Calculated properties

OH-terminated m-HfO2(001) (7.6 bridging OH nm⁻²), surface Hf atom (bonded to 6 O, and to F of the adsorbate; 1.1 Å below the adsorbate-free surface's top heavy atom) beside reacted MoF6 (split into F5MoO (with O from the slab, on Hf) and F (on Hf)), surface coverage 0.95 nm⁻²
functional: HSE06 ΔSCF on r²SCAN+rVV10 geometries
remark: its lab check passed, but had no case like this; its calibration, in a metal, may not carry over; other products may be lower; less sure for a transition metal in a compound
core-level Hf 4f7/2 binding energy (from the vacuum level of the adsorbate-free surface, calibrated to one measured line): 21.41 eV

wurtzite zinc oxide (P63mc, no. 186), copper–vacancy defect pair (Cu_{Zn}–V_{Zn}), net spin moment: 3 μB for charge 0, 2 μB for charge -1
functional: HISS
remark: from an extrapolated curve; such barriers missed their lab check, and real ones can be far lower
classical capture barrier from the configuration-coordinate curves (electron capture at charge 0): 0.25 eV
classical capture barrier from the configuration-coordinate curves (hole capture at charge -1): 0.04 eV

amorphous In-Zn oxide (In:Zn = 2:1), O atom (bonded to 3 In and 1 Zn; 3.72 Å from the defect) at interstitial H (charge +1; as a hydroxyl; nearest metals Zn at 2.4 Å, In at 2.5 Å, Zn at 2.5 Å, In at 2.9 Å and Zn at 3.1 Å)
functional: r2SCAN meta-GGA
remark: such values missed their lab check; a learned potential made the glass
quadrupole coupling C_Q of ¹⁷O: -1.97 MHz
field-gradient asymmetry η: 0.70

reaction CH2C(O)O* + O* → CHC(O)O* + OH* on the Rh(100) surface
functional: r²SCAN+rVV10//rev-vdW-DF2
remark: the same calculation in rev-vdW-DF2 missed its lab check
activation barrier from the separately adsorbed reactants: 1.41 eV